DFT results

Crystal, Symmetry, System, Theory, Result
RbLiMnTe2, I-4m2, -, HSE06 hybrid DFT, theoretical bandgap energy 2.8 eV
Co₂(CN₂)N(201) surface, P4̄m2, -, r2SCAN meta-GGA, γ_surf 0.9 J/m²
CaIn2O2, Ibam, -, r2SCAN meta-GGA, net magnetic moment μ 0.0 μB per atom
AgMg2(PO4)2, I4cm, -, r2SCAN meta-GGA, density 3.04 g cm⁻³; ΔE vs. competing phases 45 meV/atom; cohesive energy per atom 5.09 eV atom⁻¹
In₅Mo₆O₁₉, P321, -, r2SCAN meta-GGA, mean atomic volume 12 Å³ per atom
Nb₅VS₈, Pbam, -, r2SCAN meta-GGA, density 5.22 g cm⁻³; ΔE vs. competing phases 25 meV/atom; cohesive energy per atom 5.63 eV atom⁻¹; total DOS at the Fermi energy 0.09 per eV per atom
Zr₃W₂O₁₀, P2₁/c, -, HSE06 hybrid DFT, formation energy from the elements -2.9 eV atom⁻¹
ZrNbMn₃Ga, P3̄m1, "double counting: fixed, bands: r2scan, kelvin: 600", "r²SCAN+DMFT at 600 K with a fixed double counting, paramagnetic", "paramagnetic DMFT band gap 0.0 eV; DMFT long-time local moment along one axis in the paramagnetic state, maximum over sites 1.11 μB; largest unscreened (instantaneous) local moment along one axis within DMFT 2.34 μB"
Cu₂PtSi, P1, -, r2SCAN meta-GGA, theoretical bandgap energy 0.0 eV
Bi₂Fe₂O₅, P3̄, -, r²SCAN+U+rVV10, net magnetic moment μ 0.0 μB per atom
Pt₃Ga, P1, NSP calculation, r2SCAN meta-GGA, theoretical bandgap energy 0.0 eV
SrYO2, R-3m, -, r2SCAN meta-GGA, mean atomic volume 15 Å³ per atom